{"compound": "the reaction Si2Cl6* → 2 SiCl3* on Si-terminated CoSi2(111) precovered with 0.7 iPr-dad per nm²", "system": "1.49 nm² cell, iPr-dad: 1,4-diisopropyl-1,4-diazabutadiene", "method": "rev-vdW-DF2", "remark": "this method missed its lab check on clean surfaces' barriers; only an estimate, as no saddle converged", "activation barrier from the adsorbed reactant [eV]": 1.17, "energy of the transition state relative to the gas-phase reactant [eV]": 0.48}
{"compound": "amorphous In-Ga-Zn-O (In:Ga:Zn = 1:1:2)", "system": "O atom (bonded to 2 In and 2 Zn at 1.97 to 2.29 Å), melt-quench model no. 8, without defects", "method": "LAK on r²SCAN geometries", "remark": "such values missed their lab check; a learned potential made the glass; the sign means little, as η is near 1", "quadrupole coupling C_Q of ¹⁷O [MHz]": 1.42}
{"compound": "Ga2O3 (amorphous)", "system": "O atom (bonded to 3 Ga; 2.50 Å from the defect) at interstitial H (charge -1; as a hydroxyl; nearest metals Ga at 2.4 Å, Ga at 2.4 Å, Ga at 2.5 Å, Ga at 3.0 Å and Ga at 3.2 Å)", "method": "r2SCAN meta-GGA", "remark": "not checked against measurements; a learned potential made the glass; metals trap two of the electrons; without the cell's charged background, about 0.2 eV higher per unit of positive charge; with the core hole its sign may differ", "initial-state O 1s binding-energy shift (relative to its element's mean in the defect-free film) [eV]": 0.53, "initial-state O 1s binding-energy shift (relative to the same atom without the defect) [eV]": 0.06}
{"compound": "monoclinic HfO2", "space_group": "P21/c", "system": "La on Hf's site next to W on Hf's site, charge +2, spin 1/2, about C1 symmetry, nucleus: O with 1 O at 2.09 Å and 4 Hf at 2.19 to 2.56 Å, with the most spin", "method": "PBEsol on HSE06 geometries", "isotropic ¹⁷O hyperfine coupling a [MHz]": -50.4, "axial ¹⁷O hyperfine coupling b (A∥ = a + 2b) [MHz]": -68.2, "quadrupole coupling eQVzz/h of ¹⁷O [MHz]": -5.93, "net spin on the atom (in its Voronoi cell) [electrons]": 0.432}
{"compound": "SiHI2 adsorbed on Si-terminated PtSi(011) (axes b < a < c) precovered with 4.4 PF3 per nm²", "system": "1.58 nm² cell", "method": "RPBE//rev-vdW-DF2", "remark": "the same calculation in rev-vdW-DF2 missed its lab check on clean surfaces; the layer rearranges into a lower form than its reference; an adsorbed state may be short-lived; the search may have missed a lower arrangement of the layer", "formation energy (against HI(g), SiH4(g) and H2(g)) [eV]": -0.45, "change in adsorption energy from the clean surface (positive if weaker) [eV]": 1.41}
{"compound": "Au-doped Σ7 (321)[-111] symmetric tilt grain boundary in bcc Mo", "system": "solute swapped for a Mo atom 0.8 Å from the plane of the boundary, one per 0.93 nm² of boundary area", "method": "r2SCAN meta-GGA", "remark": "this method missed its lab check", "segregation energy from a substitutional site in bulk Mo (negative if bound) [eV]": -0.96}
{"compound": "amorphous In-Ga-Zn-O (In:Ga:Zn = 2:1:1)", "system": "O atom (bonded to 2 In and 2 Zn; 3.11 Å from the defect) at an O vacancy with one H 2.6 Å away (charge -1; as H on metal; the missing O was bonded to 2 In and 2 Zn; the metals nearest to the vacant site are Zn at 1.6 Å, In at 1.9 Å, In at 2.1 Å, Zn at 2.5 Å and Zn at 3.5 Å)", "method": "HSE06 on r²SCAN geometries", "remark": "such values missed their lab check; a learned potential made the glass; metals trap two of the electrons, and in HSE06 such forms are almost never as stable as charge +1", "quadrupole coupling C_Q of ¹⁷O [MHz]": -3.58}
{"compound": "ZrO2 (polar orthorhombic, No. 29) doped with Si and Ce on 3.12% and 3.12% of the cation sites respectively", "system": "zero external stress, single Zr30SiCeO64 SQS cell, lowest-lying free (unconstrained) switching path found, 32-f.u. cell", "method": "r²SCAN+rVV10", "volume per cation site (at the transition state) [Å³]": 34.14, "calculated band gap (at the transition state) [eV]": 2.40}
{"compound": "bromine-doped ZnSe (F-43m) with a dopant concentration of 6.9×10²⁰ atoms/cm³ (3.12% of the selenium replaced)", "system": "neutral dopants arranged periodically, fixed undoped r2SCAN cell, without spin-orbit interaction", "method": "r2SCAN meta-GGA", "remark": "not checked against measurements", "band velocity relative to the undoped band's (corrected for the array's band folding, at the Fermi surface)": 0.99, "spectral weight kept by the unfolded band (at the Fermi surface) [%]": 97, "share of the band on Br (at the Fermi surface) [%]": 1.9, "share of the band on the replaced atom before doping (at the Fermi surface) [%]": 1.7}
{"compound": "aqueous cleavage of the Si-O bond of Si(OH)3-OB(OH)3⁻ (a cluster model of borosilicate glass) by water (helped by NH3)", "system": "microsolvated by 3 extra waters, 1 mol/L etchant, associative route", "method": "PBE0-D3(BJ)/SMD//B3LYP-D4", "remark": "this method missed its lab check; in ωB97M-V/SMD it lies below a neighboring minimum, so is no barrier from that side", "Gibbs energy of the second transition state relative to the separated reactants (H transfer, 25 °C) [kJ/mol]": 52.1}
{"compound": "splitting of Si(OH)3–CH3 (a cluster mimicking low-k organosilica) at the Si–C bond by HF2⁻ under aqueous conditions", "system": "microsolvated by 4 extra waters, 1 mol/L etchant, associative route", "method": "ωB97M-V/SMD//B3LYP-D4", "remark": "this method missed its lab check; the change with temperature is unreliable", "Gibbs energy barrier at 80 °C (largest rise from the reactants or any minimum reached first) [kJ/mol]": 164.0, "log10 of the Eyring rate per bond in s⁻¹ (80 °C, 1 mol/L of etchant)": -11.4}
{"compound": "B4 ZnO", "system": "In–H defect pair (In_Zn–H_i), spin-polarized, total moment 1 μB at charge state +1 and 0 μB at charge state 0, not the lowest-energy structure but a metastable one at charge state 0", "method": "r2SCAN meta-GGA", "remark": "one charge is never the lowest (negative U); the pair isn't bound at some charges; one charge would lose its carrier to a band; this method missed its lab check", "transition level above valence band (+1/0) [eV]": 1.38, "transition level below conduction band (+1/0) [eV]": -0.12}
{"compound": "substitutional Zr impurity at a lattice site 3.7 Å beneath the (100) surface of Rh", "method": "rev-vdW-DF2", "height of Zr above the clean surface's top atoms [Å]": -3.72, "displacement of Zr from the lattice site [Å]": 0.02, "distance from Zr to the nearest Rh [Å]": 2.73, "Bader charge of Zr [e]": 1.56, "largest displacement of a host atom [Å]": 0.11}
{"compound": "amorphous In-Zn-O with In:Zn = 5:1", "system": "Zn atom (bonded to 5 O; 2.66 Å from the defect) at interstitial H (charge +1; as a hydroxyl; nearest metals Zn at 2.4 Å, In at 2.6 Å, Zn at 2.7 Å, In at 2.7 Å and In at 2.8 Å)", "method": "HSE06 on r²SCAN geometries", "remark": "such values missed their lab check; a learned potential made the glass", "quadrupole coupling C_Q of ⁶⁷Zn [MHz]": -13.5}
{"compound": "MgZn3Se4", "space_group": "#215", "system": "Sb atom occupying a Mg lattice site (Sb_Mg), atomically ordered alloy", "method": "r²SCAN with HSE06 band edges", "remark": "such peaks were too low in GaN", "emission peak if radiative (hole capture at charge 0) [eV]": 1.29}
{"compound": "amorphous phase of GeO2", "system": "reaction Ge-O + CH3OH → Ge-OCH3 + H-O of one molecule with one Ge-O bond, after reaction at a typical 1.74 Å bond between the Ge under attack (4 O neighbors) and the leaving O (2 Ge neighbors, bond angle 126°)", "method": "r²SCAN+rVV10", "remark": "a learned potential made the glass", "distance from the attacked Ge to the leaving O [Å]": 3.05, "distance from the attacked Ge to the molecule's O [Å]": 1.76, "distance from the molecule's O to the transferred H [Å]": 3.44, "distance from the leaving O to the transferred H [Å]": 0.98}